Calculated properties

Langmuir–Hinshelwood step Ir(CH2CHCH2)(CO)3* + O* → Ir(CH2CHCH)(CO)3* + OH* on the (211) surface of Ir precovered with 7.7 O per nm², 1.82 nm² cell
functional: rev-vdW-DF2
remark: this method missed its lab check on clean surfaces' barriers; only an estimate, as no saddle converged; the clean surface's cell may differ in width
ETS(covered) − ETS(clean), both relative to the gas phase: 2.16 eV

reaction Rh(C2H4)2(acac)* → Rh(C2H4)(acac)* + C2H4* on Rh(211) precovered with 11.2 B per nm², 1.78 nm² cell, acac: acetylacetonate
functional: r2SCAN+rVV10//rev-vdW-DF2
remark: the same calculation in rev-vdW-DF2 missed its lab check on clean surfaces' barriers; DFT didn't follow the whole path; the slab's lower magnetic state isn't used; it binds differently on the clean surface
ETS(covered) − ETS(clean), both relative to the gas phase: 0.04 eV

the reaction CH3CH2OH* → CH3CHOH* + H* on Ru(0001) precovered with 2.9 CH2CHCH2 per nm², 1.02 nm² cell
functional: rev-vdW-DF2
remark: this method missed its lab check on clean surfaces' barriers; it binds differently on the clean surface
ETS(covered) − ETS(clean), both relative to the gas phase: 0.44 eV

Langmuir–Hinshelwood step N2H4* + Br* → NH2NH* + HBr* on the (321) surface of Mo precovered with 6.3 Br per nm², 1.11 nm² cell
functional: optB88-vdW//rev-vdW-DF2
remark: the same calculation in rev-vdW-DF2 missed its lab check on clean surfaces' barriers; the layer rearranges into a higher form than its reference, and a lower one may exist; it binds differently on the clean surface
ETS(covered) − ETS(clean), both relative to the gas phase: 1.15 eV